Relaxed structures from a DFT study of these cases:
- a single Ir adatom on bare Si(100), with buckled dimers (p(2×2))
- a 2-atom Ir cluster on bare Si(100), with buckled dimers (p(2×2))
- a 3-atom Ir cluster on bare Si(100), with buckled dimers (p(2×2))

They can include metastable forms and reference structures, such as a clean host or a free molecule. Learned potentials proposed many of the starting structures, and made any amorphous part.

A slab (H16IrSi56, net moment 1 μB), relaxed in r2SCAN+rVV10 with the first 32 atoms held:
73
Lattice="10.8715 0 0 0 10.8715 0 0 0 27.7" pbc="T T F"
H 0.814 0.798 2.007
H 6.227 0.815 2
H 1.92 1.904 2.007
H 7.338 1.927 2
H 3.515 3.532 2.007
H 8.969 3.509 2
H 4.622 4.638 2.007
H 10.08 4.621 2
H 6.25 6.233 2.007
H 0.791 6.251 2
H 7.356 7.34 2.007
H 1.903 7.362 2
H 3.533 8.945 2
H 8.951 8.968 2.007
H 4.644 10.056 2
H 10.057 10.074 2.007
Si 0 0 2.928
Si 5.436 0 2.928
Si 2.718 2.718 2.928
Si 8.154 2.718 2.928
Si 0 5.436 2.928
Si 5.436 5.436 2.928
Si 2.718 8.154 2.928
Si 8.154 8.154 2.928
Si 4.077 1.359 4.287
Si 9.513 1.359 4.287
Si 1.359 4.077 4.287
Si 6.795 4.077 4.287
Si 4.077 6.795 4.287
Si 9.513 6.795 4.287
Si 1.359 9.513 4.287
Si 6.795 9.513 4.287
Si 8.15 0.009 5.648
Si 5.471 2.683 5.644
Si 10.837 2.758 5.641
Si 8.153 5.432 5.639
Si 2.701 5.452 5.647
Si 0.045 8.118 5.649
Si 5.397 8.188 5.643
Si 2.73 10.852 5.64
Si 1.334 1.355 6.902
Si 4.086 4.064 6.912
Si 6.765 6.805 6.926
Si 9.545 9.504 6.924
Si 6.815 1.348 7.082
Si 9.494 4.109 7.067
Si 1.382 6.783 7.106
Si 4.06 9.516 7.091
Si 2.72 2.69 8.214
Si 8.169 8.145 8.231
Si 10.859 0.021 8.279
Si 5.385 5.459 8.257
Si 8.173 2.718 8.468
Si 10.869 5.423 8.492
Si 2.719 8.168 8.527
Si 5.467 10.846 8.475
Si 4.052 1.409 9.713
Si 1.334 3.859 9.693
Si 6.741 4.149 9.702
Si 6.865 9.399 9.747
Si 9.721 1.522 9.81
Si 4.201 6.796 9.796
Si 9.559 6.964 9.768
Si 1.249 9.559 9.785
Si 7.487 6.21 10.496
Si 8.961 10.259 10.464
Si 2.061 0.709 10.71
Si 4.898 3.274 10.847
Si 3.213 4.928 10.918
Ir 0.56 2.295 11.23
Si 5.904 7.756 11.205
Si 10.461 8.631 11.216
Si 1.478 4.122 12.233

A slab (H16IrSi56, net moment 1 μB), relaxed in PBEsol with the first 32 atoms held:
73
Lattice="10.8715 0 0 0 10.8715 0 0 0 27.7" pbc="T T F"
H 0.814 0.798 2.007
H 6.227 0.815 2
H 1.92 1.904 2.007
H 7.338 1.927 2
H 3.515 3.532 2.007
H 8.969 3.509 2
H 4.622 4.638 2.007
H 10.08 4.621 2
H 6.25 6.233 2.007
H 0.791 6.251 2
H 7.356 7.34 2.007
H 1.903 7.362 2
H 3.533 8.945 2
H 8.951 8.968 2.007
H 4.644 10.056 2
H 10.057 10.074 2.007
Si 0 0 2.928
Si 5.436 0 2.928
Si 2.718 2.718 2.928
Si 8.154 2.718 2.928
Si 0 5.436 2.928
Si 5.436 5.436 2.928
Si 2.718 8.154 2.928
Si 8.154 8.154 2.928
Si 4.077 1.359 4.287
Si 9.513 1.359 4.287
Si 1.359 4.077 4.287
Si 6.795 4.077 4.287
Si 4.077 6.795 4.287
Si 9.513 6.795 4.287
Si 1.359 9.513 4.287
Si 6.795 9.513 4.287
Si 8.151 0.007 5.643
Si 5.471 2.682 5.641
Si 10.835 2.762 5.637
Si 8.151 5.434 5.635
Si 2.701 5.45 5.642
Si 0.049 8.115 5.647
Si 5.396 8.189 5.641
Si 2.728 10.853 5.635
Si 1.329 1.353 6.894
Si 4.083 4.061 6.908
Si 6.762 6.803 6.924
Si 9.55 9.505 6.919
Si 6.817 1.347 7.072
Si 9.493 4.114 7.059
Si 1.386 6.781 7.099
Si 4.056 9.519 7.081
Si 2.713 2.689 8.209
Si 8.171 8.146 8.222
Si 10.85 0.03 8.279
Si 5.376 5.459 8.255
Si 8.178 2.714 8.45
Si 10.867 5.427 8.481
Si 2.717 8.173 8.513
Si 5.471 10.844 8.456
Si 4.057 1.4 9.698
Si 1.318 3.854 9.681
Si 6.754 4.151 9.682
Si 6.855 9.395 9.73
Si 9.724 1.543 9.812
Si 4.214 6.823 9.783
Si 9.581 6.983 9.753
Si 1.242 9.553 9.768
Si 7.485 6.239 10.425
Si 8.974 10.254 10.396
Si 2.056 0.708 10.68
Si 4.878 3.299 10.785
Si 3.204 4.945 10.869
Ir 0.566 2.295 11.219
Si 5.91 7.765 11.213
Si 10.461 8.642 11.224
Si 1.52 4.094 12.239

A slab (H16IrSi56, net moment 1 μB), relaxed in rev-vdW-DF2 with the first 32 atoms held:
73
Lattice="10.8715 0 0 0 10.8715 0 0 0 27.7" pbc="T T F"
H 0.814 0.798 2.007
H 6.227 0.815 2
H 1.92 1.904 2.007
H 7.338 1.927 2
H 3.515 3.532 2.007
H 8.969 3.509 2
H 4.622 4.638 2.007
H 10.08 4.621 2
H 6.25 6.233 2.007
H 0.791 6.251 2
H 7.356 7.34 2.007
H 1.903 7.362 2
H 3.533 8.945 2
H 8.951 8.968 2.007
H 4.644 10.056 2
H 10.057 10.074 2.007
Si 0 0 2.928
Si 5.436 0 2.928
Si 2.718 2.718 2.928
Si 8.154 2.718 2.928
Si 0 5.436 2.928
Si 5.436 5.436 2.928
Si 2.718 8.154 2.928
Si 8.154 8.154 2.928
Si 4.077 1.359 4.287
Si 9.513 1.359 4.287
Si 1.359 4.077 4.287
Si 6.795 4.077 4.287
Si 4.077 6.795 4.287
Si 9.513 6.795 4.287
Si 1.359 9.513 4.287
Si 6.795 9.513 4.287
Si 8.151 5.433 5.648
Si 2.73 10.851 5.649
Si 8.15 0.008 5.657
Si 5.469 2.684 5.654
Si 10.838 2.758 5.652
Si 2.701 5.452 5.656
Si 0.044 8.119 5.66
Si 5.399 8.187 5.655
Si 1.335 1.351 6.922
Si 4.084 4.065 6.934
Si 6.766 6.805 6.95
Si 9.544 9.506 6.946
Si 6.814 1.348 7.097
Si 9.493 4.111 7.08
Si 1.383 6.784 7.122
Si 4.059 9.516 7.108
Si 2.718 2.689 8.244
Si 10.857 0.024 8.311
Si 5.379 5.463 8.289
Si 8.169 8.147 8.264
Si 8.172 2.72 8.487
Si 10.864 5.426 8.515
Si 5.468 10.846 8.498
Si 2.717 8.17 8.553
Si 1.331 3.864 9.724
Si 6.743 4.148 9.737
Si 4.058 1.411 9.751
Si 9.718 1.532 9.849
Si 4.204 6.808 9.836
Si 9.569 6.97 9.807
Si 6.855 9.399 9.787
Si 1.244 9.554 9.823
Si 7.488 6.217 10.54
Si 8.96 10.258 10.515
Si 2.072 0.7 10.774
Si 4.904 3.275 10.909
Si 3.205 4.934 10.964
Ir 0.563 2.3 11.281
Si 5.89 7.772 11.294
Si 10.475 8.621 11.299
Si 1.456 4.141 12.316

A slab (H16Ir2Si56), relaxed in r2SCAN+rVV10 with the first 32 atoms held:
74
Lattice="10.8715 0 0 0 10.8715 0 0 0 27.7" pbc="T T F"
H 0.814 0.798 2.007
H 6.227 0.815 2
H 1.92 1.904 2.007
H 7.338 1.927 2
H 3.515 3.532 2.007
H 8.969 3.509 2
H 4.622 4.638 2.007
H 10.08 4.621 2
H 6.25 6.233 2.007
H 0.791 6.251 2
H 7.356 7.34 2.007
H 1.903 7.362 2
H 3.533 8.945 2
H 8.951 8.968 2.007
H 4.644 10.056 2
H 10.057 10.074 2.007
Si 0 0 2.928
Si 5.436 0 2.928
Si 2.718 2.718 2.928
Si 8.154 2.718 2.928
Si 0 5.436 2.928
Si 5.436 5.436 2.928
Si 2.718 8.154 2.928
Si 8.154 8.154 2.928
Si 4.077 1.359 4.287
Si 9.513 1.359 4.287
Si 1.359 4.077 4.287
Si 6.795 4.077 4.287
Si 4.077 6.795 4.287
Si 9.513 6.795 4.287
Si 1.359 9.513 4.287
Si 6.795 9.513 4.287
Si 8.133 0.029 5.641
Si 8.165 5.414 5.63
Si 2.734 5.454 5.649
Si 5.372 8.195 5.647
Si 2.751 10.819 5.615
Si 5.471 2.7 5.663
Si 10.838 2.755 5.651
Si 0.038 8.109 5.666
Si 1.339 1.292 6.852
Si 4.103 4.079 6.939
Si 6.847 6.889 6.866
Si 9.561 9.561 6.898
Si 6.803 1.348 7.101
Si 9.446 4.07 7.092
Si 1.4 6.751 7.097
Si 4.037 9.507 7.115
Si 2.623 2.727 8.093
Si 8.163 8.271 8.187
Si 10.86 0.05 8.259
Si 5.354 0.072 8.491
Si 10.666 5.517 8.483
Si 2.602 8.26 8.549
Si 8.118 2.701 8.562
Si 5.998 5.827 8.718
Ir 4.364 4.269 9.345
Ir 2.032 5.931 9.39
Si 1.092 3.758 9.49
Si 9.384 7.008 9.715
Si 6.793 9.495 9.706
Si 9.674 1.406 9.791
Si 4.043 1.621 9.77
Si 4.073 6.766 9.818
Si 1.171 9.605 9.814
Si 6.579 3.719 10.098
Si 1.953 0.827 10.471
Si 8.869 10.207 10.513
Si 7.558 5.819 10.578
Si 5.978 7.517 10.739
Si 10.382 8.593 11.208
Si 0.437 2.391 11.31
Si 2.808 4.66 11.313
Si 4.806 3.02 11.58

A slab (H16Ir2Si56, net moment 2 μB), relaxed in r2SCAN+rVV10 with the first 32 atoms held:
74
Lattice="10.8715 0 0 0 10.8715 0 0 0 27.7" pbc="T T F"
H 0.814 0.798 2.007
H 6.227 0.815 2
H 1.92 1.904 2.007
H 7.338 1.927 2
H 3.515 3.532 2.007
H 8.969 3.509 2
H 4.622 4.638 2.007
H 10.08 4.621 2
H 6.25 6.233 2.007
H 0.791 6.251 2
H 7.356 7.34 2.007
H 1.903 7.362 2
H 3.533 8.945 2
H 8.951 8.968 2.007
H 4.644 10.056 2
H 10.057 10.074 2.007
Si 0 0 2.928
Si 5.436 0 2.928
Si 2.718 2.718 2.928
Si 8.154 2.718 2.928
Si 0 5.436 2.928
Si 5.436 5.436 2.928
Si 2.718 8.154 2.928
Si 8.154 8.154 2.928
Si 4.077 1.359 4.287
Si 9.513 1.359 4.287
Si 1.359 4.077 4.287
Si 6.795 4.077 4.287
Si 4.077 6.795 4.287
Si 9.513 6.795 4.287
Si 1.359 9.513 4.287
Si 6.795 9.513 4.287
Si 5.47 2.682 5.649
Si 10.836 2.755 5.625
Si 8.14 5.443 5.617
Si 2.706 5.458 5.643
Si 2.733 10.848 5.638
Si 8.149 0.001 5.654
Si 0.041 8.121 5.663
Si 5.404 8.189 5.657
Si 1.317 1.338 6.887
Si 4.087 4.076 6.914
Si 6.778 6.803 6.943
Si 9.467 4.104 7.013
Si 9.528 9.493 6.953
Si 6.805 1.333 7.087
Si 1.43 6.816 7.114
Si 4.069 9.533 7.104
Si 2.71 2.676 8.169
Si 10.86 0.015 8.287
Si 5.405 5.455 8.264
Si 8.166 8.122 8.286
Si 8.147 2.729 8.444
Si 10.813 5.486 8.377
Si 5.434 0.007 8.52
Si 2.738 8.216 8.563
Si 1.356 3.877 9.632
Si 6.732 4.156 9.701
Si 4.007 1.471 9.766
Si 9.706 1.55 9.773
Si 4.196 6.779 9.8
Si 9.706 7.125 9.761
Si 6.894 9.456 9.782
Si 1.284 9.64 9.821
Si 8.98 10.323 10.471
Ir 10.087 4.876 10.559
Si 1.988 0.81 10.785
Si 4.868 3.332 10.911
Si 3.126 4.984 10.918
Si 7.93 5.827 10.856
Si 6.171 7.519 10.95
Ir 0.469 2.422 11.201
Si 10.495 8.749 11.26
Si 1.069 4.519 12.029

A slab (H16Ir2Si56, net moment 2 μB), relaxed in PBEsol with the first 32 atoms held:
74
Lattice="10.8715 0 0 0 10.8715 0 0 0 27.7" pbc="T T F"
H 0.814 0.798 2.007
H 6.227 0.815 2
H 1.92 1.904 2.007
H 7.338 1.927 2
H 3.515 3.532 2.007
H 8.969 3.509 2
H 4.622 4.638 2.007
H 10.08 4.621 2
H 6.25 6.233 2.007
H 0.791 6.251 2
H 7.356 7.34 2.007
H 1.903 7.362 2
H 3.533 8.945 2
H 8.951 8.968 2.007
H 4.644 10.056 2
H 10.057 10.074 2.007
Si 0 0 2.928
Si 5.436 0 2.928
Si 2.718 2.718 2.928
Si 8.154 2.718 2.928
Si 0 5.436 2.928
Si 5.436 5.436 2.928
Si 2.718 8.154 2.928
Si 8.154 8.154 2.928
Si 4.077 1.359 4.287
Si 9.513 1.359 4.287
Si 1.359 4.077 4.287
Si 6.795 4.077 4.287
Si 4.077 6.795 4.287
Si 9.513 6.795 4.287
Si 1.359 9.513 4.287
Si 6.795 9.513 4.287
Si 5.474 2.679 5.646
Si 10.834 2.757 5.619
Si 8.136 5.447 5.611
Si 2.708 5.455 5.642
Si 2.732 10.848 5.633
Si 0.042 8.119 5.663
Si 5.405 8.191 5.655
Si 8.152 10.869 5.652
Si 1.308 1.333 6.877
Si 4.086 4.066 6.911
Si 6.774 6.8 6.942
Si 9.463 4.107 6.998
Si 9.526 9.486 6.955
Si 6.812 1.333 7.081
Si 1.439 6.821 7.108
Si 4.071 9.538 7.095
Si 2.714 2.654 8.161
Si 10.85 0.021 8.286
Si 5.397 5.45 8.262
Si 8.17 8.105 8.292
Si 8.152 2.736 8.432
Si 10.818 5.481 8.352
Si 5.437 0.009 8.505
Si 2.74 8.228 8.552
Si 1.351 3.879 9.593
Si 6.738 4.154 9.689
Si 4.023 1.468 9.763
Si 9.712 1.582 9.771
Si 4.204 6.799 9.786
Si 9.753 7.145 9.753
Si 6.903 9.47 9.763
Si 1.282 9.644 9.807
Si 9.01 10.325 10.409
Ir 10.077 4.877 10.526
Si 1.986 0.826 10.755
Si 7.939 5.849 10.797
Si 4.853 3.359 10.87
Si 3.117 4.992 10.866
Si 6.198 7.518 10.9
Ir 0.472 2.445 11.185
Si 10.51 8.763 11.279
Si 1.058 4.545 12.013

A slab (H16Ir2Si56, net moment 2 μB), relaxed in rev-vdW-DF2 with the first 32 atoms held:
74
Lattice="10.8715 0 0 0 10.8715 0 0 0 27.7" pbc="T T F"
H 0.814 0.798 2.007
H 6.227 0.815 2
H 1.92 1.904 2.007
H 7.338 1.927 2
H 3.515 3.532 2.007
H 8.969 3.509 2
H 4.622 4.638 2.007
H 10.08 4.621 2
H 6.25 6.233 2.007
H 0.791 6.251 2
H 7.356 7.34 2.007
H 1.903 7.362 2
H 3.533 8.945 2
H 8.951 8.968 2.007
H 4.644 10.056 2
H 10.057 10.074 2.007
Si 0 0 2.928
Si 5.436 0 2.928
Si 2.718 2.718 2.928
Si 8.154 2.718 2.928
Si 0 5.436 2.928
Si 5.436 5.436 2.928
Si 2.718 8.154 2.928
Si 8.154 8.154 2.928
Si 4.077 1.359 4.287
Si 9.513 1.359 4.287
Si 1.359 4.077 4.287
Si 6.795 4.077 4.287
Si 4.077 6.795 4.287
Si 9.513 6.795 4.287
Si 1.359 9.513 4.287
Si 6.795 9.513 4.287
Si 10.838 2.753 5.635
Si 8.14 5.443 5.627
Si 2.734 10.846 5.647
Si 8.15 0.001 5.663
Si 5.472 2.682 5.661
Si 2.708 5.455 5.654
Si 0.038 8.122 5.677
Si 5.406 8.188 5.667
Si 1.317 1.333 6.905
Si 4.086 4.071 6.939
Si 9.47 4.104 7.027
Si 6.777 6.8 6.965
Si 9.526 9.497 6.976
Si 6.812 1.335 7.105
Si 1.434 6.816 7.131
Si 4.071 9.533 7.121
Si 2.715 2.66 8.202
Si 10.86 0.019 8.319
Si 5.402 5.452 8.299
Si 8.165 8.119 8.317
Si 10.818 5.479 8.401
Si 5.438 0.008 8.542
Si 8.153 2.736 8.471
Si 2.739 8.217 8.589
Si 1.368 3.875 9.668
Si 6.734 4.152 9.741
Si 4.027 1.472 9.812
Si 9.711 1.565 9.814
Si 4.197 6.785 9.84
Si 9.725 7.138 9.795
Si 6.894 9.46 9.819
Si 1.285 9.636 9.857
Si 8.986 10.327 10.527
Ir 10.084 4.871 10.598
Si 2.013 0.796 10.851
Si 7.927 5.837 10.89
Si 4.883 3.329 10.986
Si 3.123 4.979 10.963
Si 6.159 7.536 11.029
Ir 0.479 2.418 11.261
Si 10.513 8.739 11.343
Si 1.045 4.531 12.123

A slab (H16Ir3Si56, net moment 1 μB), relaxed in r2SCAN+rVV10 with the first 32 atoms held:
75
Lattice="10.8715 0 0 0 10.8715 0 0 0 27.7" pbc="T T F"
H 0.814 0.798 2.007
H 6.227 0.815 2
H 1.92 1.904 2.007
H 7.338 1.927 2
H 3.515 3.532 2.007
H 8.969 3.509 2
H 4.622 4.638 2.007
H 10.08 4.621 2
H 6.25 6.233 2.007
H 0.791 6.251 2
H 7.356 7.34 2.007
H 1.903 7.362 2
H 3.533 8.945 2
H 8.951 8.968 2.007
H 4.644 10.056 2
H 10.057 10.074 2.007
Si 0 0 2.928
Si 5.436 0 2.928
Si 2.718 2.718 2.928
Si 8.154 2.718 2.928
Si 0 5.436 2.928
Si 5.436 5.436 2.928
Si 2.718 8.154 2.928
Si 8.154 8.154 2.928
Si 4.077 1.359 4.287
Si 9.513 1.359 4.287
Si 1.359 4.077 4.287
Si 6.795 4.077 4.287
Si 4.077 6.795 4.287
Si 9.513 6.795 4.287
Si 1.359 9.513 4.287
Si 6.795 9.513 4.287
Si 2.713 0.026 5.631
Si 8.094 0.096 5.634
Si 2.735 5.387 5.595
Si 0.007 8.134 5.634
Si 5.428 8.149 5.635
Si 5.448 2.733 5.675
Si 10.823 2.763 5.659
Si 8.203 5.385 5.674
Si 9.449 9.551 6.842
Si 1.306 1.381 6.932
Si 6.85 6.809 6.921
Si 4.05 4.073 6.971
Si 1.327 6.608 6.976
Si 4.143 9.589 6.989
Si 6.77 1.385 7.094
Si 9.523 4.061 7.18
Si 2.499 8.335 7.99
Si 8.196 8.171 8.22
Si 2.743 2.622 8.25
Ir 0.126 8.548 8.307
Si 0.208 0.052 8.489
Si 8.102 2.677 8.544
Si 5.473 10.82 8.461
Si 10.849 5.339 8.731
Si 5.777 6.019 8.812
Ir 4.072 4.527 9.308
Ir 1.975 6.62 9.417
Si 3.857 1.122 9.673
Si 6.941 9.471 9.737
Si 9.447 1.155 9.808
Si 6.417 3.833 9.824
Si 9.223 6.676 9.812
Si 1.56 3.928 9.977
Si 1.854 0.107 10.31
Si 1.331 8.642 10.507
Si 5.845 7.553 10.612
Si 9.922 8.704 10.683
Si 7.337 5.755 10.801
Si 3.844 6.403 10.79
Si 0.485 1.986 10.969
Si 4.765 2.804 11.09
Si 8.438 10.452 11.286
Si 3.144 4.402 11.796

A slab (H16Ir3Si56, net moment 1 μB), relaxed in r2SCAN+rVV10 with the first 32 atoms held:
75
Lattice="10.8715 0 0 0 10.8715 0 0 0 27.7" pbc="T T F"
H 0.814 0.798 2.007
H 6.227 0.815 2
H 1.92 1.904 2.007
H 7.338 1.927 2
H 3.515 3.532 2.007
H 8.969 3.509 2
H 4.622 4.638 2.007
H 10.08 4.621 2
H 6.25 6.233 2.007
H 0.791 6.251 2
H 7.356 7.34 2.007
H 1.903 7.362 2
H 3.533 8.945 2
H 8.951 8.968 2.007
H 4.644 10.056 2
H 10.057 10.074 2.007
Si 0 0 2.928
Si 5.436 0 2.928
Si 2.718 2.718 2.928
Si 8.154 2.718 2.928
Si 0 5.436 2.928
Si 5.436 5.436 2.928
Si 2.718 8.154 2.928
Si 8.154 8.154 2.928
Si 4.077 1.359 4.287
Si 9.513 1.359 4.287
Si 1.359 4.077 4.287
Si 6.795 4.077 4.287
Si 4.077 6.795 4.287
Si 9.513 6.795 4.287
Si 1.359 9.513 4.287
Si 6.795 9.513 4.287
Si 8.146 0.005 5.649
Si 8.208 5.369 5.643
Si 2.689 5.5 5.636
Si 0.013 8.146 5.616
Si 5.389 8.178 5.628
Si 2.741 0 5.676
Si 5.461 2.686 5.657
Si 10.836 2.74 5.656
Si 6.843 6.815 6.832
Si 4.002 4.05 6.875
Si 9.577 9.54 6.942
Si 1.338 1.368 6.987
Si 1.268 6.776 7.039
Si 6.779 1.311 7.074
Si 9.545 4.076 7.141
Si 4.029 9.446 7.093
Si 8.277 8.066 8.148
Si 2.346 3.111 8.172
Si 0.072 10.833 8.336
Si 8.176 2.614 8.437
Si 2.663 8.044 8.443
Si 5.524 10.682 8.427
Si 0.107 5.365 8.57
Si 5.88 5.856 8.69
Ir 4.39 4.177 9.192
Si 6.843 9.173 9.618
Si 9.434 6.773 9.714
Si 9.601 1.281 9.75
Si 6.704 3.779 9.845
Si 3.483 6.279 9.805
Si 1.221 9.372 9.784
Ir 1.736 4.439 10.01
Ir 2.748 1.92 10.147
Si 4.62 0.436 10.483
Si 5.625 7.331 10.549
Si 8.841 10.044 10.498
Si 7.458 5.826 10.607
Si 0.441 2.604 10.748
Si 5.06 2.621 11.098
Si 10.366 8.444 11.11
Si 2.558 10.679 11.249
Si 3.023 3.467 11.945
Si 1.619 1.573 12.54

A slab (H16Ir3Si56, net moment 1 μB), relaxed in PBEsol with the first 32 atoms held:
75
Lattice="10.8715 0 0 0 10.8715 0 0 0 27.7" pbc="T T F"
H 0.814 0.798 2.007
H 6.227 0.815 2
H 1.92 1.904 2.007
H 7.338 1.927 2
H 3.515 3.532 2.007
H 8.969 3.509 2
H 4.622 4.638 2.007
H 10.08 4.621 2
H 6.25 6.233 2.007
H 0.791 6.251 2
H 7.356 7.34 2.007
H 1.903 7.362 2
H 3.533 8.945 2
H 8.951 8.968 2.007
H 4.644 10.056 2
H 10.057 10.074 2.007
Si 0 0 2.928
Si 5.436 0 2.928
Si 2.718 2.718 2.928
Si 8.154 2.718 2.928
Si 0 5.436 2.928
Si 5.436 5.436 2.928
Si 2.718 8.154 2.928
Si 8.154 8.154 2.928
Si 4.077 1.359 4.287
Si 9.513 1.359 4.287
Si 1.359 4.077 4.287
Si 6.795 4.077 4.287
Si 4.077 6.795 4.287
Si 9.513 6.795 4.287
Si 1.359 9.513 4.287
Si 6.795 9.513 4.287
Si 8.144 0.004 5.648
Si 5.468 2.683 5.648
Si 8.215 5.366 5.639
Si 2.685 5.499 5.635
Si 0.011 8.144 5.615
Si 5.381 8.189 5.621
Si 10.835 2.743 5.656
Si 2.74 10.869 5.668
Si 6.835 6.817 6.805
Si 4.021 4.059 6.866
Si 9.571 9.534 6.943
Si 1.339 1.361 6.98
Si 1.262 6.769 7.037
Si 6.779 1.314 7.065
Si 9.553 4.084 7.141
Si 4.022 9.449 7.088
Si 2.336 3.118 8.149
Si 8.257 8.06 8.149
Si 0.079 10.82 8.328
Si 8.183 2.614 8.417
Si 2.671 8.031 8.431
Si 5.505 10.704 8.414
Si 0.11 5.363 8.579
Si 5.879 5.848 8.657
Ir 4.397 4.152 9.187
Si 6.795 9.168 9.614
Si 9.596 1.268 9.724
Si 9.434 6.779 9.707
Si 6.715 3.771 9.835
Si 3.447 6.243 9.786
Si 1.2 9.328 9.764
Ir 1.754 4.429 9.988
Ir 2.785 1.907 10.122
Si 8.849 9.999 10.404
Si 4.651 0.396 10.521
Si 5.586 7.312 10.531
Si 7.449 5.838 10.573
Si 0.464 2.573 10.695
Si 5.054 2.618 11.092
Si 10.366 8.422 11.139
Si 2.537 10.663 11.198
Si 3.015 3.497 11.924
Si 1.635 1.56 12.497

A slab (H16Ir3Si56, net moment 1 μB), relaxed in rev-vdW-DF2 with the first 32 atoms held:
75
Lattice="10.8715 0 0 0 10.8715 0 0 0 27.7" pbc="T T F"
H 0.814 0.798 2.007
H 6.227 0.815 2
H 1.92 1.904 2.007
H 7.338 1.927 2
H 3.515 3.532 2.007
H 8.969 3.509 2
H 4.622 4.638 2.007
H 10.08 4.621 2
H 6.25 6.233 2.007
H 0.791 6.251 2
H 7.356 7.34 2.007
H 1.903 7.362 2
H 3.533 8.945 2
H 8.951 8.968 2.007
H 4.644 10.056 2
H 10.057 10.074 2.007
Si 0 0 2.928
Si 5.436 0 2.928
Si 2.718 2.718 2.928
Si 8.154 2.718 2.928
Si 0 5.436 2.928
Si 5.436 5.436 2.928
Si 2.718 8.154 2.928
Si 8.154 8.154 2.928
Si 4.077 1.359 4.287
Si 9.513 1.359 4.287
Si 1.359 4.077 4.287
Si 6.795 4.077 4.287
Si 4.077 6.795 4.287
Si 9.513 6.795 4.287
Si 1.359 9.513 4.287
Si 6.795 9.513 4.287
Si 0.016 8.142 5.626
Si 5.386 8.185 5.641
Si 2.741 -0.001 5.684
Si 8.145 0.005 5.66
Si 5.463 2.687 5.668
Si 10.83 2.745 5.659
Si 8.208 5.37 5.655
Si 2.693 5.493 5.652
Si 6.842 6.82 6.85
Si 4.007 4.043 6.91
Si 1.329 1.371 6.987
Si 9.584 9.542 6.958
Si 6.779 1.313 7.093
Si 1.274 6.772 7.059
Si 4.03 9.455 7.117
Si 9.549 4.08 7.16
Si 2.349 3.074 8.226
Si 8.282 8.069 8.177
Si 0.091 10.826 8.357
Si 8.185 2.608 8.458
Si 2.675 8.039 8.469
Si 5.508 10.711 8.467
Si 0.112 5.361 8.6
Si 5.897 5.863 8.726
Ir 4.407 4.162 9.239
Si 6.829 9.177 9.657
Si 9.603 1.26 9.773
Si 3.459 6.264 9.85
Si 9.453 6.789 9.753
Si 1.226 9.357 9.822
Si 6.728 3.767 9.896
Ir 1.737 4.431 10.06
Ir 2.776 1.908 10.229
Si 8.857 10.008 10.532
Si 4.665 0.411 10.593
Si 5.615 7.331 10.614
Si 7.477 5.83 10.66
Si 0.438 2.576 10.803
Si 5.083 2.627 11.2
Si 10.404 8.412 11.227
Si 2.561 10.655 11.32
Si 3.017 3.483 12.037
Si 1.606 1.551 12.638
